chalcopyrite CdSiAs2 in #122, Nb on the Si site, substitution level 1/8
functional: DFT-PBEsol
calculated widest gap near the Fermi level: 0.487 eV
calculated gap between filled and empty levels: 0.000 eV
measured: undoped CdSiAs2 (I-42d): band gap = 1.6 eV

CoYb3 in #62
functional: DFT-r2SCAN
volume: 25.0 Å³/atom

Nb3Au2 in I4/mmm, Ir substituting for Au, 10% Ir
functional: DFT-HSE06
density of states within about 0.4 eV of the Fermi level: 0.524 states/eV per atom

KNaTeBr6 in P312
functional: DFT-PBEsol
electron effective mass: 1.37 m_e

BaTaSe3 in P63/mmc, K substituting for Ba, 1 in 6
functional: DFT-PBEsol
substitution energy: 1.61 eV

MoTiSe4 in #12
functional: r²SCAN+rVV10
volume: 21.3 Å³/atom

RuZr3O in #63, (110) surface plane, 6.3 Å thick
functional: DFT-PBEsol
density of states within about 0.2 eV of the Fermi level: 0.557 states/eV per atom

Pt2In3 in P-3m1, Sc substituting for Pt, 1 in 12
functional: mBEEF
density of states within about 0.4 eV of the Fermi level: 0.284 states/eV per atom

Al6Fe in #63, As on the Al site (site 3 of 3), substitution level 1/24
functional: DFT-HSE06
substitution energy: 1.11 eV

Pb3S2Br2 in #12
functional: MS-PBEl
electron effective mass: 0.33 m_e

In2Pt2Sr in #12
functional: DFT-PBEsol
bulk modulus: 76 GPa

Pt2STe3 in #12, isolated sheet, 1-layer
functional: r²SCAN+D3(BJ)
formation energy: -0.29 eV/atom